| Compound | Symmetry | Case | Theory | Remark | Result |
|---|---|---|---|---|---|
| AuAl | P21/m | monocrystalline with (100) top facet, current flow along [010], zero surface specularity | r2SCAN + a Boltzmann size-effect model | not checked against measurements; its bulk resistivity comes from a calculation that missed its lab check | ρ_film (5 nm, 295 K) 24.5 μΩ·cm; ρ_film (10 nm, 295 K) 19.5 μΩ·cm; ρ_film (20 nm, 295 K) 16.8 μΩ·cm |
| gaseous B(OMe)3 | - | name: trimethoxyborane | B2GP-PLYP-D3(BJ)//ωB97X-D3(BJ) | not checked against measurements | vertical IE 10.54 eV; adiabatic IP 10.10 eV |
| aqueous oxidation of the Ge-Ge bond of GeH3-GeH3 (a cluster model of germanium) by H2O2 | - | oxidation by a one-step mechanism, 1 mol dm⁻³ etchant, 3 explicit water molecules added | ωB97M-V/SMD//B3LYP-D4 | this method missed its lab check; B3LYP-D4 and ωB97M-V disagree, so the saddle may be misplaced; probably too high, as this functional overestimates saddles with a long O-O bond; ωB97M-V's barriers for Ge and SiGe are far above those from measured etch rates | ΔG‡ component at 25 °C from the electronic energy in vacuum 86.7 kJ/mol; ΔΔG‡_solv (continuum model, 25 °C) 50.8 kJ/mol; ZPE contribution to ΔG‡ at 25 °C -2.4 kJ/mol; ΔH_therm contribution to ΔG‡(25 °C) 1.0 kJ/mol; −TΔS‡ at 25 °C 46.9 kJ/mol |
| Si | - | pair made of substitutional B and the O interstitial, charge -1, C1 but nearly Cs symmetry, atom: the defect's O, with 2 Si as neighbours | r2SCAN | - | highest local vibrational mode (LVM) frequency with only this atom allowed to move 1040 cm⁻¹; single-atom vibrational frequency along the axis of intermediate stiffness with all other atoms frozen 155 cm⁻¹; lowest principal Einstein frequency of the atom with the rest of the lattice held fixed 125 cm⁻¹ |
| InF3(01-12) | - | ligand transfer F* + Hacac → acac* + HF, which hands acac to a top In atom (originally bonded to 6 F), 1.17 nm² cell | HSE06-D3(BJ)//r2SCAN+rVV10 | r2SCAN+rVV10 missed its lab check on barriers; the barrier may be largely the molecule's release from another site | activation energy from the adsorbed state 0.58 eV; apparent activation barrier relative to the separated reactants -0.43 eV; barrier for the reverse step, starting from the adsorbed products 0.25 eV |
| GaP | - | Cu interstitial, defect charge +1, carrier-phonon scattering not included | r2SCAN + T-matrix and Boltzmann transport | this method missed its lab check on dopants that give free carriers; the defect's scattering is probably a little low; may not be converged in the phonon mesh | critical defect density n_c for a 10% loss of lattice thermal conductivity (LTC) at 300 K 7.1e+17 cm⁻³; critical defect density n_c for a 50% loss of lattice thermal conductivity (LTC) at 300 K 2.9e+19 cm⁻³ |
| otherwise clean Si(001)-(2×1) with a Ge top layer | - | reaction H* + H* → H2(g) (recombinative desorption) at the two atoms of one dimer (Ge-H and Ge-H), cell cross-section 2.36 nm² parallel to the surface | transition-state theory on r2SCAN+rVV10 | this method missed its lab check on barriers; a higher saddle may lie on the way; other bonds change too; the surface rearranged as it relaxed | log₁₀ of the first-order rate constant for barrier crossing at 400 °C, in s⁻¹ -0.9; log₁₀ of the first-order rate constant for barrier crossing at 600 °C, in s⁻¹ 2.5; log₁₀ of the first-order rate constant for barrier crossing at 800 °C, in s⁻¹ 4.6; log₁₀ of the first-order rate constant for barrier crossing at 1000 °C, in s⁻¹ 6.0 |
| MoP | P-6m2 | Mo-site Al, rich limits from the elemental reference phases or the onset of spontaneous vacancy formation, neglecting secondary compound phases | PBEsol on r2SCAN geometries | not checked against measurements | solution energy of Al under Mo-rich conditions, relative to bulk Al 2.37 eV; solution energy of Al under P-rich conditions, relative to bulk Al 0.84 eV |
| the reaction HCHO* → CH2* + O* on Si-terminated NiSi2(111) | - | - | r2SCAN+rVV10//rev-vdW-DF2 | not checked against measurements | energy change of the surface reaction, each species adsorbed on its own 0.13 eV |
| SiO2(101) (α-cristobalite, single SiOH: 4.9 nm⁻²) | - | Al atom (in AlClH2N; bonded to N and Cl, and to 2 O of the surface) of the adsorbed product of the step O-AlCl2* + NH3 → O-AlCl(NH2)* + HCl (earlier: AlCl3 monomer binds at O-H and loses Cl as HCl), coverage 0.61 × 10¹⁴ cm⁻² | r2SCAN+rVV10 | the product may have lower forms | bond distance R(Al–N) 1.82 Å; bond distance R(Al–Cl) 2.14 Å; shortest Al–O bond length to the surface 1.71 Å; max. Al-O bond length (adsorbate-substrate) 1.93 Å; z coordinate relative to the highest non-hydrogen atom of the slab without adsorbate 0.8 Å |
| reaction MoCp2* + H* → Mo(Cp)* + CpH* on Mo(110) | - | - | r2SCAN+rVV10//rev-vdW-DF2 | this method puts whole depositions too far uphill | energy change of the surface reaction, each species adsorbed on its own 0.64 eV |
| interstitial O in amorphous In-Ga-Zn oxide (In:Ga:Zn = 1:3:2) | - | at a site where it rests at charge 0 as a peroxide ion, with O bonded to Ga at 1.87 Å, Zn at 2.06 Å, Zn at 2.44 Å, and O bonded to Zn at 1.94 Å, Zn at 1.99 Å | r2SCAN | a learned potential made the glass; not checked against measurements, and a related check on crystals missed; one site in one model | transition level ε(0/2-) measured from the VBM 0.80 eV |
| aqueous cleavage of the Si-O bond of Si(OH)2(O⁻)-OSiH3 (a cluster model of SiO2 in an alkali) by HF2⁻ | - | 3 additional explicit water molecules, 1 M etchant, associative mechanism | ωB97M-V/SMD//B3LYP-D4 | this method missed its lab check; the change with temperature is unreliable; continuum solvation is poor at so high a charge | Gibbs energy of activation at 80 °C taken as the largest increase from the reactants or any preceding minimum 57.4 kJ/mol; decadic logarithm of the Eyring–Polanyi rate per bond in s⁻¹ at 80 °C with etchant at 1 mol dm⁻³ 4.4 |
| the aqueous cleavage of the Ge-Si bond of GeH2(OH)-SiH3 (a cluster model of SiGe) by HF | - | 3 further explicit waters, etchant at 1 mol/L, an alternative to the lowest path found, associative path | PBE0-D3(BJ)/SMD//B3LYP-D4 | this method missed its lab check; ωB97M-V's barriers for Ge and SiGe are far above those from measured etch rates | Gibbs energy of activation at 25 °C taken as the largest increase from the reactants or any preceding minimum 150.9 kJ/mol |
| CH(CH2CH3)CH2CH2CH2CH2 ring adsorbed on Ir(211) | - | - | optB88-vdW//rev-vdW-DF2 | the same calculation in rev-vdW-DF2 missed its lab check | binding energy to the surface (negative if bound) -1.08 eV; formation energy referenced to gas-phase CH4 and H2 3.57 eV |
| amorphous TiO2 with 4.1 OH/nm² | - | reaction Hf(MeCp)2Me(OMe) → Hf(MeCp)2(OMe)* + Me* (Hf(MeCp)2Me(OMe) = methoxo(methyl)bis(methylcyclopentadienyl)hafnium), in-plane cell area 1.46 nm², pressure of the gas 10 Pa | transition-state theory on HSE06-D3(BJ)//r2SCAN+rVV10 | r2SCAN+rVV10 missed its lab check on sticking probabilities; a lower path may exist; one patch of a glass that a learned potential made; the product can fall back, so it assumes a further step that takes 1 s; the saddle covers only part of the step; with estimated vibrations | log10(r_net / s⁻¹) per site at 150 °C, competing reactions neglected 0.6; log10(r_net / s⁻¹) per site at 250 °C, competing reactions neglected -1.5; log10(r_net / s⁻¹) per site at 350 °C, competing reactions neglected -4.1; log10(r_net / s⁻¹) per site at 450 °C, competing reactions neglected -6.1 |
| Pd3In | Pm-3m | - | HSE06 | not checked against measurements | Fermi surface area (both spin channels included) 27.1 Å⁻²; ⟨v_F⟩ 7.96 ×10⁵ m/s; density of states at the Fermi level 0.530 states/(eV atom) |
| WO2F2* dissociation to WOF2* + O* at the (110) surface of tungsten | - | - | harmonic transition-state theory on rev-vdW-DF2 | this method missed its lab check on barriers | log10(k_f/s⁻¹) at 200 °C 9.8; log10(k_f/s⁻¹) at 300 °C 10.3; log10(k_f/s⁻¹) at 400 °C 10.6; log10 of the backward rate constant in site⁻¹ s⁻¹ at 300 °C and unit coverages 5.6; log10 of the reactive uptake coefficient per gas-surface collision at T = 300 °C 0.0 |
| reaction AlH3(N(CH3)3)* → AlH2(N(CH3)3)* + H* on Al-terminated θ-CuAl2(001) precovered with 2.2 acac per nm² | - | 1.83 nm² cell, acac: acetylacetonate | rev-vdW-DF2 | the layer has a lower arrangement that the search missed; the barrier may be too high, as the path starts above the reactants' lowest state; the layer rearranges into a higher form than its reference, and a lower one may exist | Al-H bond length in the transition state (breaking bond) 2.64 Å; modulus of the imaginary harmonic frequency of the transition structure on a rigid slab 176 cm⁻¹; ZPE correction to E_a,fwd -0.06 eV |
| non-crystalline In–Ga–Zn oxide with [In]:[Ga]:[Zn] = 2:1:2 | - | O atom (bonded to 1 In, 1 Ga and 1 Zn at 1.83 to 2.15 Å), non-defective cell, melt-quench realization 2 | r2SCAN | such values missed their lab check; a learned potential made the glass | C_Q(¹⁷O) 5.01 MHz; EFG asymmetry parameter η 0.13 |
| amorphous InGaZnO4 (cooled at 3 K/ps) | - | O atom (bonded to 1 In and 2 Ga; to 2 Ga and 1 Zn without the defect; 1.94 Å from the defect) at an O vacancy (charge +2; the missing O was bonded to 2 Ga and 2 Zn; nearest metals Ga at 2.1 Å, Zn at 2.2 Å, Zn at 2.3 Å, Ga at 2.3 Å and In at 3.4 Å) | r2SCAN | such values missed their lab check; a learned potential made the glass; the sign means little, as η is near 1 | C_Q(¹⁷O) 3.91 MHz; EFG asymmetry parameter η 0.91 |
| Ge + In system (two neutral atoms in free space) | - | lowest-energy electronic solution found | scalar-relativistic r2SCAN | the basis may hold a barely bound electron too tightly | energy spacing of the two most stable electronic configurations identified at an interatomic distance of 0.45 Å 0.13 eV |
| slab model of the orthorhombic Pca21 ZrO2 (100) surface (free-standing, 6 cation layers) | - | polar axis: c, adsorbed HF: 1 per face, cell area: 26 Å² | r2SCAN+rVV10 | not checked against measurements; sensitive to the arrangement of H; the k-mesh can miss a band edge | mean electron affinity χ of the two faces, referenced to the bulk conduction band minimum 3.61 eV |
| IrAl | Pm-3m | unsupported (111) film with a thickness of 3.03 nm, made, 35 atomic planes, both outermost planes Al, [10-1] transport at 300 K | RPBE on rescaled r2SCAN geometries | not checked against measurements | width-normalized ballistic conductance 11.6 G₀/nm; ballistic Landauer conductance per cross-sectional area G/A 0.294 ×10¹⁵ S/m²; area-normalized ballistic conductance relative to bulk 0.916; σ/σ_bulk (same constant τ) 0.742 |